Computed values

gaseous Sc(NHMe)3, name: tris(methylamido)scandium by binary-encounter-Bethe (BEB) theory on Hartree-Fock orbitals with an ωB97M-V threshold (remark: not checked against measurements) → electron collisional ionisation rate coefficient in a Maxwellian plasma with kT_e = 2 eV 7.7e-16 m³/s, electron collisional ionisation rate coefficient in a Maxwellian plasma with kT_e = 3 eV 5.1e-15 m³/s, electron collisional ionisation rate coefficient in a Maxwellian plasma with kT_e = 5 eV 2.9e-14 m³/s, electron collisional ionisation rate coefficient in a Maxwellian plasma with kT_e = 10 eV 1.4e-13 m³/s
gaseous PdH(acac), name: (acetylacetonato)hydridopalladium by binary-encounter-Bethe (BEB) theory on G0W0 levels//ωB97X-D3(BJ) (remark: not checked against measurements) → electron collisional ionisation rate coefficient in a Maxwellian plasma with kT_e = 2 eV 7.2e-16 m³/s, electron collisional ionisation rate coefficient in a Maxwellian plasma with kT_e = 3 eV 5.2e-15 m³/s, electron collisional ionisation rate coefficient in a Maxwellian plasma with kT_e = 5 eV 3.2e-14 m³/s, electron collisional ionisation rate coefficient in a Maxwellian plasma with kT_e = 10 eV 1.6e-13 m³/s
gaseous TiCl3(Me-amd), name: trichloro(N,N'-dimethylacetamidinato)titanium by binary-encounter-Bethe (BEB) theory on Hartree-Fock orbitals with an ωB97M-V threshold (remark: not checked against measurements) → electron collisional ionisation rate coefficient in a Maxwellian plasma with kT_e = 2 eV 4.8e-16 m³/s, electron collisional ionisation rate coefficient in a Maxwellian plasma with kT_e = 3 eV 4.2e-15 m³/s, electron collisional ionisation rate coefficient in a Maxwellian plasma with kT_e = 5 eV 2.9e-14 m³/s, electron collisional ionisation rate coefficient in a Maxwellian plasma with kT_e = 10 eV 1.6e-13 m³/s
gaseous NbO(OH)3, name: trihydroxooxoniobium by binary-encounter-Bethe (BEB) theory on G0W0 levels//ωB97X-D3(BJ) (remark: not checked against measurements) → electron collisional ionisation rate coefficient in a Maxwellian plasma with kT_e = 2 eV 1.5e-16 m³/s, electron collisional ionisation rate coefficient in a Maxwellian plasma with kT_e = 3 eV 1.6e-15 m³/s, electron collisional ionisation rate coefficient in a Maxwellian plasma with kT_e = 5 eV 1.2e-14 m³/s, electron collisional ionisation rate coefficient in a Maxwellian plasma with kT_e = 10 eV 7.1e-14 m³/s